We ran DFT-r2SCAN on VNi$_{5}$Pt$_{6}$ intermetallic [Cmmm] and found that its Drude plasma frequency is 4.41 eV, its Fermi velocity v$_{F}$ (rms) is 3.46 ×10⁵ m/s, its interconnect figure of merit ρλ is 10.3 ×10⁻¹⁶ Ω m², its lowest plasma frequency ω$_{p}$ is 4.14 eV, its maximum Drude plasma frequency is 4.57 eV and its product of resistivity and electron mean free path along the most favourable axis is 9.62 ×10⁻¹⁶ Ω m².
We ran r2SCAN shifted to the HSE06 gap on LaOBr [P4/nmm] and found that its index of refraction at 589 nm for light polarized perpendicular to the c-axis is 2.08 and its index of refraction along c at a wavelength of 589 nm is 2.03. In the lab, LaOBr (tetragonal, P4/nmm) shows a refractive index of 2 (Tb- or Tm-doped phosphor).
We ran DFT-r2SCAN on La$_{4}$Pd intermetallic [I4/m] and found that its average Bader volume of La is 33.4 Å^3 and its average Bader volume of Pd is 31.7 Å^3.
When Nb$_{3}$Ir$_{5}$ intermetallic [Cmmm] is calculated with DFT-r2SCAN, the Fermi-level density of states g(E$_{F}$) in the presence of SOC is 0.63 per eV per atom and the binding energy per atom relative to free atoms (SOC included) is 6.95 eV per atom.
We ran DFT-r2SCAN on the europium americium vanadium oxide EuAmV$_{2}$O$_{8}$ [I-4m2] and found that its average Bader volume of Eu is 14.9 Å^3, its average Bader volume of Am is 16.4 Å^3, its average Bader volume of V is 7.5 Å^3 and its average Bader volume of O is 15.4 Å^3.
We ran DFT-r2SCAN on LaNi2Rh3 [P6/mmm] and found that its colour parameter L* is 86, its CIELAB red-green coordinate a* is -2, its yellowness (b*) is 4 and its chroma (C*$_{ab}$) is 5.
When Na3Ce2VSe6 [C2/m] is calculated with r2SCAN+rVV10, the (ρλ)_max (worst transport axis) is 857 ×10⁻¹⁶ Ω m² and the transport spin polarization is 100 %.
We ran DFT-r2SCAN on the iron nickel arsenide FeNiAs$_{4}$ [P2/m] and found that its average partial charge on iron by Bader partitioning is 0.33 e, its average partial charge on nickel by Bader partitioning is 0.12 e and its average partial charge on arsenic by Bader partitioning is -0.11 e.